Computed values

formula  case  theory  ¹¹B Fermi contact term A_iso [MHz]  A_dip(¹¹B) (A∥ = A_iso + 2A_dip) [MHz]  ¹¹B quadrupolar coupling constant CQ [MHz]  spin-up minus spin-down electron count in the atom's Voronoi cell [electrons]
h-BN  Mg dopant on a B site next to a C dopant on a N site, at the measured lattice, charge +1, spin 1/2, about Cs symmetry, nucleus: B with 3 N at 1.44 Å, 1.44 Å from the atom with the most spin, mean of 2 alike  DD-PBE0 on HSE06 geometries  -7.97  4.52  3.74  0.006